Calculated properties

compound & space group & functional & remark & BSE absorption cross-section at the first F K-edge peak [Mb] \\
\hline
perfluoropentacene (tetradecafluoropentacene) & P2$_{1}$/c & the Bethe-Salpeter equation for an X-ray absorption spectrum (on r2SCAN's bands) & at one of F's 7 sites & 0.45 \\
β-krypton(II) fluoride & - & the Bethe-Salpeter equation for an X-ray absorption spectrum (on r2SCAN's bands) & - & 3.33 \\
MgRaF$_{4}$ & Cmcm & the Bethe-Salpeter equation for an X-ray absorption spectrum (on r2SCAN's bands) & at one of F's 3 sites & 1.82 \\
HgNaF$_{3}$ & R3c & the Bethe-Salpeter equation for an X-ray absorption spectrum (on r2SCAN's bands) & - & 1.10 \\